* SrAl2TiO6 (space group R32): r2SCAN hole effective mass (harmonic mean over directions) 1.339 m0
* trigonal ZnS (space group P3m1, #156), biaxially strained by +2% in the (10-10) plane: PBEsol hole effective mass (harmonic mean over directions) 0.395 m0, strain-induced change in total energy 5.937 meV/atom, direction-averaged in-plane stress σ_ip (positive for tension) 2.671 GPa [measured: unstrained ZnS (phase not stated): hole mass 0.59 m_e]
* monoclinic Sn₂ZrS₄Se₂ (space group Cm, #8), under uniaxial strain of +0.8% in the [010] direction: TASK hole effective mass (harmonic mean over directions) 0.508 m0
* Al2SeSCl2 (space group Pm), +2.4% uniaxial strain along [010]: r2SCAN+D3(BJ) hole effective mass (harmonic mean over directions) 1.484 m0, median photon energy of the optical transitions 8.057 eV, strain-induced change in total energy 3.156 meV/atom, uniaxial stress (+ tensile, − compressive) 1.761 GPa
* C2H9N4Te4P (space group Cc): LDA hole effective mass (harmonic mean over directions) 0.906 m0
* rhombohedral Cd₃Pb₂Se₃Te₂ (space group R3m, #160): PBEsol hole effective mass (harmonic mean over directions) 0.537 m0
* rhombohedral SnBa₂I₆ (space group R-3m, #166), at the lattice parameters of Sr₂SnI₆: rev-vdW-DF2 (remark: doubtful) hole effective mass (harmonic mean over directions) 1.843 m0
* double perovskite AuAgCs₂Cl₆ (space group I4/mmm, #139), under uniaxial strain of +0.8% in the [001] direction: rSCAN hole effective mass (harmonic mean over directions) 0.375 m0
* rhombohedral Lu₆TeO₁₂ (space group R-3, #148): r2SCAN hole effective mass (harmonic mean over directions) 2.149 m0, isotropic shear modulus μ (Hill approximation) 79.54 GPa, Hill-averaged Young's modulus 204.5 GPa, elastic stiffness constant C11 254.6 GPa, elastic stiffness constant C12 123.7 GPa
* trigonal Ga₃Se₂S (space group P3m1, #156): LDA hole effective mass (harmonic mean over directions) 0.232 m0
* orthorhombic TaLuO₄ (space group Cmc2₁, #36), under uniaxial strain of +1% in the [001] direction: LAK hole effective mass (harmonic mean over directions) 1.919 m0
* H4MnO2Cl2 (space group C2/m): PBEsol (remark: not the ground state; doubtful) hole effective mass (harmonic mean over directions) 1.812 m0
* tetragonal MgRb₂Br₂Cl₂ (space group I4/mmm, #139): LDA hole effective mass (harmonic mean over directions) 1.624 m0
* monoclinic N (space group C2/c, #15), 4 GPa: rev-vdW-DF2 hole effective mass (harmonic mean over directions) 3.277 m0
* monoclinic SnNaF₂I (space group P2₁/m, #11): r2SCAN hole effective mass (harmonic mean over directions) 1.245 m0
* monoclinic CH₇N₇O₄ (space group Pc, #7), biaxially strained by +3.6% in the (001) plane: LDA (remark: doubtful) hole effective mass (harmonic mean over directions) 5.069 m0
* orthorhombic NbCsS₃ (space group Amm2, #38): r2SCAN (remark: doubtful: it relaxed to a cell whose proportions differ from the given one's by over 8%) hole effective mass (harmonic mean over directions) 1.081 m0
* orthorhombic Ag₃AsS₄ (space group Pmn2₁, #31), 2 GPa: r2SCAN hole effective mass (harmonic mean over directions) 1.325 m0
* rhombohedral YBr₃ (space group R-3, #148): rVV10 hole effective mass (harmonic mean over directions) 0.883 m0, isotropic shear modulus μ (Hill approximation) 6.77 GPa, Hill-averaged Young's modulus 17.45 GPa, elastic stiffness constant C11 26.76 GPa, elastic stiffness constant C12 13.05 GPa
* monoclinic SnPb₂CaTe₃S (space group Pm, #6): LDA (remark: doubtful) hole effective mass (harmonic mean over directions) 0.175 m0
* monoclinic ordered Ge₁.₅Si₁.₅N₄ (space group C2, #5), at the lattice parameters of Sn₃Si₃N₈: GLLB-SC (remark: doubtful) hole effective mass (harmonic mean over directions) 1.700 m0
* trigonal Cd₆Zn₂S₇Se (space group P3m1, #156): PBEsol hole effective mass (harmonic mean over directions) 0.403 m0, median photon energy of the optical transitions 5.416 eV
* monoclinic SrBa₂O₃ (space group C2/m, #12), C2 site ordering: r2SCAN (remark: doubtful) hole effective mass (harmonic mean over directions) 1.086 m0
* CuV2O6 (space group P-1), +2% uniaxial strain along [001]: r2SCAN (remark: doubtful) hole effective mass (harmonic mean over directions) 3.706 m0
* orthorhombic Si₂CN₄ (space group Aea2, #41), biaxially strained by -3% in the (010) plane: WC hole effective mass (harmonic mean over directions) 2.071 m0
* tetragonal In₂NaAgS₄ (space group I-42m, #121): LDA (remark: doubtful) hole effective mass (harmonic mean over directions) 0.468 m0
* orthorhombic LiCN (space group Pnma, #62), +3.6% shear, axes [001] and [010]: r2SCAN (remark: doubtful: two programs disagree under PBEsol) hole effective mass (harmonic mean over directions) 6.512 m0
* trigonal Cu₂LuLaO₄ (space group P-3m1, #164): r2SCAN (remark: doubtful) hole effective mass (harmonic mean over directions) 2.433 m0
* rhombohedral Zn₂PbMg₂Te₅ (space group R3m, #160): vdW-DF-C09 hole effective mass (harmonic mean over directions) 0.837 m0
* monoclinic InBi₂S₄I (space group C2/m, #12): WC hole effective mass (harmonic mean over directions) 0.729 m0
* tetragonal CSe₂ (space group P4₂/mnm, #136): LDA (remark: doubtful) hole effective mass (harmonic mean over directions) 1.002 m0
* triclinic C₉H₅F₃MoO₃ (space group P1, #1), 2 GPa: r2SCAN+D3(BJ)-ATM (remark: doubtful) hole effective mass (harmonic mean over directions) 7.846 m0